Simulation summary

With r2SCAN meta-GGA, we obtain for an InBi/Si (100) Schottky contact an interface energy of 0.80 J/m2.

With r2SCAN with HSE06 band edges, we obtain for ScPd2Ga on GaN(0001) (remark: this method failed its lab check) an electron Schottky barrier of 0.48 eV and a hole Schottky barrier of 2.67 eV.

With r2SCAN+rVV10 with dielectric-dependent hybrid r2SCAN band edges, we obtain for P-4m2 Si3Ge(112) [diamond structure (110)] on F-43m CuCl(110) (remark: this method missed its lab check) an Ev(Si₃Ge) - Ev(CuCl) of 1.23 eV and an Ec(Si₃Ge) - Ec(CuCl) of -1.01 eV.

With r2SCAN+rVV10 with HSE06 band edges, we obtain for monolayer MoS2 on In(001) (remark: this method failed a lab check: a barrier's change between two contacts, against spectra) an electron Schottky barrier of 0.357 eV and a hole Schottky barrier of 1.721 eV.

Calculations on Al0.375Ga0.625P0.5Sb0.5/In0.0625Al0.75Ga0.1875As0.5P0.5 on GaAs(110) with HSE06+SOC yield an Ec(In₀.₀₆₂₅Al₀.₇₅Ga₀.₁₈₇₅As₀.₅P₀.₅) - Ec(Al₀.₃₇₅Ga₀.₆₂₅P₀.₅Sb₀.₅) of 0.079 eV, an Ev(Al₀.₃₇₅Ga₀.₆₂₅P₀.₅Sb₀.₅) - Ev(In₀.₀₆₂₅Al₀.₇₅Ga₀.₁₈₇₅As₀.₅P₀.₅) of 0.847 eV, a theoretical bandgap of Al₀.₃₇₅Ga₀.₆₂₅P₀.₅Sb₀.₅ of 1.083 eV and a theoretical bandgap of In₀.₀₆₂₅Al₀.₇₅Ga₀.₁₈₇₅As₀.₅P₀.₅ of 2.008 eV.

Calculations on crystalline WAlC2 on amorphous ZrO2 with 2 O/nm² between them with r2SCAN meta-GGA (remark: a learned potential made the glass) yield a vacuum work function of the separated metal slab of 5.014 eV and a work of separation with slabs frozen at the interface geometry of 3.504 J/m2.

Calculations on Pm-3m YbPd(111) on P-3m1 Ge2Sb2Te5(0001) with r2SCAN+rVV10 (remark: this method failed a lab check: work of separation) yield a work of separation of 1.66 J/m2.

With r2SCAN with HSE06 band edges, we obtain for crystalline W3Lu on amorphous HfO2 with 7 O/nm² between them (remark: a learned potential made the glass; doubtful) a hole Schottky barrier of 4.21 eV.

With r2SCAN meta-GGA, we obtain for amorphous HfO₂ with a crystalline MoTaC₂ metal gate, with 7 interfacial O atoms per nm² (remark: a learned potential made the glass) a vacuum work function of the separated metal slab of 5.543 eV.

Calculations on Sn (101) on top of InSe (0001) (P6̄m2) with r2SCAN+rVV10 with HSE06 band edges (remark: this method failed a lab check: a barrier's change between two metals on one substrate) yield an electron Schottky barrier of -0.14 eV and a hole Schottky barrier of 1.24 eV.

Calculations on MoZn on amorphous SiO2 with r2SCAN with HSE06 band edges (remark: a learned potential made the glass; doubtful) yield a hole Schottky barrier of 5.222 eV.

With HSE06+SOC, we obtain for the AlAs₁₋ₓPₓ (x = 0.0625)/AlAs₁₋ₓPₓ (x = 0.4375) interface, coherently strained to (001)-oriented GaAs an Ec(AlAs₀.₅₆₂₅P₀.₄₃₇₅) - Ec(AlAs₀.₉₃₇₅P₀.₀₆₂₅) of -0.194 eV, an Ev(AlAs₀.₉₃₇₅P₀.₀₆₂₅) - Ev(AlAs₀.₅₆₂₅P₀.₄₃₇₅) of 0.121 eV, a theoretical bandgap of AlAs₀.₉₃₇₅P₀.₀₆₂₅ of 1.987 eV and a theoretical bandgap of AlAs₀.₅₆₂₅P₀.₄₃₇₅ of 1.914 eV.

Calculations on BeO (101̄0) on a RuO₂ (101) substrate with r2SCAN+rVV10 (remark: this method missed its lab check) yield a static relative permittivity of the film normal to the interface of 6.70.

With r2SCAN+rVV10 with HSE06 band edges, we obtain for Rh₂P (100) on top of WS₂ (0001) (remark: this method failed a lab check: a barrier's change between two metals on one substrate) an electron Schottky barrier of 0.58 eV and a hole Schottky barrier of 0.92 eV.

Calculations on the NbRuTe₄ homobilayer with r2SCAN+rVV10 (remark: this method failed a lab check: work of separation) yield a work of separation of 0.375 J/m2.

With r2SCAN+rVV10 with HSE06 band edges, we obtain for P-3m1 TiTe2(0001) on P-3c1 Mg4Ta2O9(0001) (remark: this method failed a lab check: a barrier's change between two metals on one substrate) an electron Schottky barrier of 4.56 eV and a hole Schottky barrier of 1.33 eV.

With r2SCAN+rVV10 with HSE06 band edges, we obtain for the CdPSe₃/PtTeSe vdW heterojunction an Ec(CdPSe₃) - Ec(PtTeSe) of 0.600 eV.

Calculations on the Pt (111)/rhombohedral trifluoride-type AlF₃ (112̄0) interface with r2SCAN+rVV10 (remark: this method failed a lab check: a work of adhesion's change between two substrates) yield a work of separation of 0.28 J/m2, an interfacial work of adhesion (bounded above by 2γ of the metal) of 0.28 J/m2 and a contact angle of 150 deg.

Calculations on P-31m Ta2N(10-10) on Pca21 HfO2(100) with r2SCAN+rVV10 with HSE06 band edges (remark: this method failed a lab check: a barrier's change between two metals on one substrate) yield an electron Schottky barrier of 1.80 eV and a hole Schottky barrier of 4.24 eV.

Calculations on amorphous Nb0.6Sc0.4O2.1 on 4H-SiC with dielectric-dependent PBE0 (remark: a learned potential made the glass) yield a theoretical Eg,ins of 5.300 eV.

With r2SCAN+rVV10 with HSE06 band edges, we obtain for Fd-3m C(110) on I41/a NbO2(100) an Ev(C) - Ev(NbO₂) of 0.61 eV and an Ec(C) - Ec(NbO₂) of 4.40 eV.

With r2SCAN+rVV10, we obtain for HoTl (111) on a Mg₄Ta₂O₉ (0001) substrate (remark: this method failed a lab check: work of separation) a work of separation of 2.32 J/m2.

With r2SCAN+rVV10 with HSE06 band edges, we obtain for Ca (100) on top of CaHI (001) (remark: this method failed a lab check: a barrier's change between two metals on one substrate) an electron Schottky barrier of 0.18 eV and a hole Schottky barrier of 3.73 eV.

With r2SCAN with HSE06 band edges, we obtain for Os on ZnS(110) (remark: this method failed a lab check: a barrier's change between two contacts on one III–V crystal; this method failed a lab check: a barrier's change between two nitrides or other such compounds on Si or Ge) an electron Schottky barrier of 1.18 eV and a hole Schottky barrier of 2.18 eV.